Simulation summary

We ran r²SCAN on SmRuGe (P4/nmm, tetragonal) (remark: 4f levels left out) and found that its calculated energy band gap is 0.00 eV.

When Al7GeV7BO28 (P1) is calculated with HSE, the formation energy is -2.68 eV atom⁻¹.

We ran r²SCAN on CsLaAu2Bi2 (P63/mmc) and found that its total magnetic moment per atom is 0.00 μ_B/atom.

When NaTeOF5 (P4/n) is calculated with HSE, the calculated smallest direct gap is 5.37 eV and the calculated SOC-corrected band gap is 5.35 eV.

We ran GGA-PBEsol on SmThGe₂ (Cmcm, orthorhombic) and found that its formation energy is -0.82 eV atom⁻¹.

We ran r²SCAN on HfNb₃₁Ge₁₅B (Cm, monoclinic) and found that its mean atomic volume is 17.0 Å3/atom.

We ran r²SCAN on La3CrRu9Rh2As36 (P-3) and found that its crystal density is 7.56 g/cm3, its E_compound − E_competing phases is 1 meV atom⁻¹, its cohesive energy is 4.23 eV atom⁻¹ and its density of states at the Fermi level is 0.04 per eV per atom.

We ran r²SCAN on Cs7KZr4Ti6Ge6O35Te (P1) and found that its total magnetic moment per atom is 0.00 μ_B/atom.

We ran r²SCAN on Na₂AuAs (Cmcm, orthorhombic) and found that its bulk modulus B is 34 GPa.

We ran r²SCAN on Mn₃B₄ (Immm, orthorhombic) and found that its site magnetic moment (max.) is 2.47 μ_B, its saturation magnetic polarisation Js is 1.44 T, its abs(P(EF)) is 17 % and its magnetic energy difference ΔE = E_other − EFM (lowest-energy other order) is 35 meV per magnetic atom. When it is measured, the ordered moment is 2.92 μB (powder, for Mn, Mn at 2(c) site, neutron diffraction).

When Mg₂ZnO₃ (I4/mmm, tetragonal) is calculated with r²SCAN, averaged at 300 K, over all directions, the average hole effective mass is 0.88 m₀.

When Sc6Ta3C8Br (P-3m1) is calculated with r²SCAN, the modulus of rigidity is 126 GPa and the elastic modulus (E) is 307 GPa.

When the thallous phosphate (112̄0) surface (P6₃, hexagonal) is calculated with r²SCAN+rVV10, the surface energy σ is 0.32 J/m².

When KYO₂ (R3̄m, rhombohedral) is calculated with HSE, the calculated energy band gap is 5.62 eV.

We ran r²SCAN+U on the GeMo₂O₅ (001) surface (C2/c, monoclinic) and found that its surface energy σ is 1.23 J/m².

When the Ra₆AgS₅ (011̄2) surface (P3̄m1, trigonal) is calculated with r²SCAN+rVV10, the surface energy σ is 0.56 J/m².

When calcium ferrate(VI) (I4₁/amd, tetragonal) is calculated with r²SCAN+U, the calculated smallest direct gap is 1.72 eV.

When CsLa₃SnTe₃ (P2/m, monoclinic) is calculated with r²SCAN+rVV10, the bulk modulus B is 37 GPa.

When the (112) surface of WAl3 (I4/mmm) (slab: large) is calculated with r²SCAN, the ΔE_CO* (r2SCAN) is -2.33 eV.

When L21 Ru₂ZrSn is calculated with r²SCAN, the bulk modulus B is 209 GPa.

We ran r²SCAN on TaBC (Cmcm, orthorhombic) and found that its bulk modulus B is 313 GPa.

When the (111) surface of TiZnGa2 (P4/mmm) is calculated with r²SCAN+rVV10, the surface energy σ is 1.47 J/m².

When KB₅C (P4/nmm, tetragonal) is calculated with r²SCAN, the calculated energy band gap is 1.15 eV.

When the MgBeS₂ (110) surface (I4̄2d, tetragonal) is calculated with band alignment in G0W0 (on r²SCAN's bands), the ionisation energy of the most stable surface (G₀W₀) is 7.79 eV and the EA (G0W0) is 2.69 eV.